[r2SCAN meta-GGA] barium titanium phosphide BaTiP₂ in P4/nmm: area-averaged γ of the equilibrium crystal shape (ECS) = 0.58 J m⁻², surface area fraction of the dominant form on the equilibrium crystal shape = 45 %, flatness of the equilibrium crystal shape = 1.86, degree of elongation of the equilibrium particle shape = 1, ECS sphericity = 0.86, formation energy ΔEf for a 5 nm crystallite = -1.126 eV/atom
[r²SCAN+rVV10] cesium gallium arsenide Cs₃Ga₁₃As₁₀ in R-3: area-averaged γ of the equilibrium crystal shape (ECS) = 0.66 J m⁻², surface area fraction of the dominant form on the equilibrium crystal shape = 26 %, flatness of the equilibrium crystal shape = 1, degree of elongation of the equilibrium particle shape = 1.08, ECS sphericity = 0.95, formation energy ΔEf for a 5 nm crystallite = -0.304 eV/atom
[r2SCAN meta-GGA] Li₁₂CH₁₆ in I-43m, face: (1 0 0): area-averaged γ of the equilibrium crystal shape (ECS) = 0.16 J m⁻², surface area fraction of the dominant form on the equilibrium crystal shape = 100 %, flatness of the equilibrium crystal shape = 1, degree of elongation of the equilibrium particle shape = 1, formation energy ΔEf for a 5 nm crystallite = -0.323 eV/atom
[DFT (PBEsol)] Sr₈Pd intermetallic in Fm-3m: area-averaged γ of the equilibrium crystal shape (ECS) = 0.37 J m⁻², flatness of the equilibrium crystal shape = 1, degree of elongation of the equilibrium particle shape = 1, formation energy ΔEf for a 5 nm crystallite = -0.012 eV/atom
[r2SCAN meta-GGA] Mn4Al5Pb in P4/nmm: area-averaged γ of the equilibrium crystal shape (ECS) = 0.48 J m⁻², surface area fraction of the dominant form on the equilibrium crystal shape = 76 %, flatness of the equilibrium crystal shape = 6.27, degree of elongation of the equilibrium particle shape = 1, ECS sphericity = 0.56, formation energy ΔEf for a 5 nm crystallite = -0.118 eV/atom
[r²SCAN+rVV10] CsNa2Th4Mg6P6N4F in I4/mmm: area-averaged γ of the equilibrium crystal shape (ECS) = 0.54 J m⁻², surface area fraction of the dominant form on the equilibrium crystal shape = 64 %, flatness of the equilibrium crystal shape = 4.4, degree of elongation of the equilibrium particle shape = 1, ECS sphericity = 0.66, formation energy ΔEf for a 5 nm crystallite = -1.303 eV/atom
[r2SCAN meta-GGA] rock-salt ScN in Fm-3m: area-averaged γ of the equilibrium crystal shape (ECS) = 1.36 J m⁻², surface area fraction of the dominant form on the equilibrium crystal shape = 100 %, flatness of the equilibrium crystal shape = 1, degree of elongation of the equilibrium particle shape = 1, ECS sphericity = 0.81, formation energy ΔEf for a 5 nm crystallite = -2.036 eV/atom
[r2SCAN meta-GGA] thorium niobium carbide ThNbC₂ in Pnma: area-averaged γ of the equilibrium crystal shape (ECS) = 1.97 J m⁻², surface area fraction of the dominant form on the equilibrium crystal shape = 21 %, flatness of the equilibrium crystal shape = 1.04, degree of elongation of the equilibrium particle shape = 1.02, ECS sphericity = 0.96, formation energy ΔEf for a 5 nm crystallite = -0.315 eV/atom
[r2SCAN meta-GGA] MgHfB3 in R-3m: area-averaged γ of the equilibrium crystal shape (ECS) = 1.86 J m⁻², surface area fraction of the dominant form on the equilibrium crystal shape = 41 %, flatness of the equilibrium crystal shape = 2.21, degree of elongation of the equilibrium particle shape = 1, ECS sphericity = 0.85, formation energy ΔEf for a 5 nm crystallite = -0.497 eV/atom
[r2SCAN meta-GGA] KTi₁₇Ta₃C₁₄O₁₀ in P-3m1: area-averaged γ of the equilibrium crystal shape (ECS) = 0.52 J m⁻², surface area fraction of the dominant form on the equilibrium crystal shape = 72 %, flatness of the equilibrium crystal shape = 5.81, degree of elongation of the equilibrium particle shape = 1, ECS sphericity = 0.56, formation energy ΔEf for a 5 nm crystallite = -1.660 eV/atom
[r2SCAN meta-GGA] CaGe2O5 in P-1: area-averaged γ of the equilibrium crystal shape (ECS) = 0.89 J m⁻², surface area fraction of the dominant form on the equilibrium crystal shape = 43 %, flatness of the equilibrium crystal shape = 1.85, degree of elongation of the equilibrium particle shape = 1.14, ECS sphericity = 0.85, formation energy ΔEf for a 5 nm crystallite = -2.131 eV/atom
[r²SCAN+U+rVV10] TlGd2CuO4 in P-3m1: area-averaged γ of the equilibrium crystal shape (ECS) = 0.52 J m⁻², surface area fraction of the dominant form on the equilibrium crystal shape = 55 %, flatness of the equilibrium crystal shape = 2.84, degree of elongation of the equilibrium particle shape = 1, ECS sphericity = 0.74, formation energy ΔEf for a 5 nm crystallite = -2.466 eV/atom
[r2SCAN meta-GGA] Sc₂HfGeSe₆ in R-3: area-averaged γ of the equilibrium crystal shape (ECS) = 0.18 J m⁻², surface area fraction of the dominant form on the equilibrium crystal shape = 70 %, flatness of the equilibrium crystal shape = 5.43, degree of elongation of the equilibrium particle shape = 1, formation energy ΔEf for a 5 nm crystallite = -1.382 eV/atom
[r2SCAN meta-GGA] lanarkite-type Pb₂MoO₅: area-averaged γ of the equilibrium crystal shape (ECS) = 0.30 J m⁻², surface area fraction of the dominant form on the equilibrium crystal shape = 54 %, flatness of the equilibrium crystal shape = 1.31, degree of elongation of the equilibrium particle shape = 1.24, ECS sphericity = 0.88, formation energy ΔEf for a 5 nm crystallite = -1.752 eV/atom
[r²SCAN+rVV10] Sn₄As₂Se in R-3m: area-averaged γ of the equilibrium crystal shape (ECS) = 0.46 J m⁻², flatness of the equilibrium crystal shape = 1.06, degree of elongation of the equilibrium particle shape = 1, ECS sphericity = 0.93, formation energy ΔEf for a 5 nm crystallite = -0.070 eV/atom
[r2SCAN meta-GGA] Ti5N6 in Cmmm: area-averaged γ of the equilibrium crystal shape (ECS) = 1.18 J m⁻², surface area fraction of the dominant form on the equilibrium crystal shape = 40 %, flatness of the equilibrium crystal shape = 1.26, degree of elongation of the equilibrium particle shape = 1.15, ECS sphericity = 0.80, formation energy ΔEf for a 5 nm crystallite = -1.645 eV/atom